Computed values

Compound	Case	Functional	Remark	Result
amorphous Zn30Sn28In24Ga18 oxide	-	r2SCAN+rVV10	a learned potential made the glass	electronic dielectric constant 4.25; static dielectric constant 16.4
non-crystalline O₆₀Sc₄₀	Hf substituting for Sc, site-averaged	HSE06	this method failed its lab check; a learned potential made the glass	transition level above valence band (+1/0) 4.95 eV; transition level below conduction band (+1/0) 0.53 eV; transition level above valence band (0/-1) 4.81 eV; transition level below conduction band (0/-1) 0.67 eV
non-crystalline (ZrO₂)₀.₇₃₄(Al₂O₃)₀.₂₆₆	-	r2SCAN with HSE06's shift	a learned potential made the glass	calculated Tauc gap 5.331 eV; refractive index at 633 nm 2.020
non-crystalline (HfO₂)₀.₅₀₅(SiO₂)₀.₂₆₃(ZrO₂)₀.₁₇₉(Al₂O₃)₀.₀₅₃	-	r2SCAN+rVV10	a learned potential made the glass	harmonic heat capacity (500 K) 0.445 J/(g K); harmonic heat capacity (600 K) 0.464 J/(g K)
non-crystalline (SiO₂)₀.₈₂(La₂O₃)₀.₀₆(MgO)₀.₀₈₇(K₂O)₀.₀₃₃	-	r2SCAN+rVV10	a learned potential made the glass	density 2.90 g/cm³
non-crystalline (SiO₂)₀.₇₂₆(Al₂O₃)₀.₂₄₂(B₂O₃)₀.₀₃₂	-	r2SCAN+rVV10	a learned potential made the glass	density 2.38 g/cm³
non-crystalline Ge₁₃Sb₃₅Te₂₅Se₂₇ (at.%)	-	r2SCAN+rVV10	a learned potential made the glass; this method failed its lab check; its conductivities tend to be low	Allen-Feldman thermal conductivity (600 K) 0.159 W/(m K)
non-crystalline O₆₆.₆₇Hf₃₃.₃₃	N substituting for O, site-averaged	HSE06	this method missed its lab check; a learned potential made the glass	vertical level above valence band (charge 0 to +1) 0.06 eV; vertical level below conduction band (charge 0 to +1) 5.62 eV; vertical level above valence band (charge 0 to -1) 3.23 eV; vertical level below conduction band (charge 0 to -1) 2.39 eV; vertical level above valence band (charge -1 to 0) 0.65 eV; vertical level below conduction band (charge -1 to 0) 4.97 eV
non-crystalline Ge₄₉Te₂₉Se₂₂ (at.%)	-	r2SCAN+rVV10	a learned potential made the glass; its conductivities tend to be high	Cahill-Pohl minimum thermal conductivity at 300 K 0.33 W/(m K); Cahill-Pohl minimum thermal conductivity at high temperature 0.34 W/(m K); longitudinal speed of sound 2.67 km/s; transverse speed of sound 1.49 km/s
a-W₇₆P₂₄ (at.%)	-	r2SCAN	a learned potential made the glass	harmonic heat capacity (500 K) 0.164 J/(g K); harmonic heat capacity (600 K) 0.166 J/(g K)
non-crystalline (ZrO₂)₀.₅₄(La₂O₃)₀.₂₂₆(Al₂O₃)₀.₁₈₂(Nb₂O₅)₀.₀₅₁	-	r2SCAN+rVV10	a learned potential made the glass; this method failed its lab check; its conductivities tend to be low	Allen-Feldman thermal conductivity (100 K) 0.402 W/(m K); Allen-Feldman thermal conductivity (150 K) 0.569 W/(m K); Allen-Feldman thermal conductivity (200 K) 0.690 W/(m K); Allen-Feldman thermal conductivity (250 K) 0.776 W/(m K); Allen-Feldman thermal conductivity (400 K) 0.913 W/(m K); Allen-Feldman thermal conductivity (500 K) 0.955 W/(m K)
non-crystalline Ge₃₀Si₆Se₆₄ (at.%)	-	r2SCAN+D3	a learned potential made the glass	calculated gap without tail states 1.687 eV
non-crystalline O₆₂.₅Al₂₅Si₁₂.₅	N interstitial	HSE06	this method failed its lab check; a learned potential made the glass; HSE06 spreads holes too much in silica	standard deviation over sites of the transition level above valence band (+1/0) 0.49 eV; standard deviation over sites of the transition level above valence band (0/-1) 0.41 eV; standard deviation over sites of the transition level above valence band (-1/-2) 0.52 eV; standard deviation over sites of the transition level above valence band (0/-2) 0.32 eV
non-crystalline (TiO₂)₀.₇₂₂(SiO₂)₀.₁₅₅(GeO₂)₀.₀₉₃(La₂O₃)₀.₀₃₁	-	r2SCAN+rVV10	a learned potential made the glass	density 3.830 g/cm³; Young's modulus 89.786 GPa; mean coordination of the cations 5.330; mean bond length 1.939 Å; formation energy -3.127 eV/atom
non-crystalline Si₀.₉₃Al₀.₀₇O₀.₀₉N₁.₂₅	-	r2SCAN+rVV10	a learned potential made the glass	electronic dielectric constant 4.04; static dielectric constant 8.34
non-crystalline (B₂O₃)₀.₂₂(GeO₂)₀.₄₁₅(SiO₂)₀.₃₆₆	-	r2SCAN	a learned potential made the glass	static dielectric constant 4.365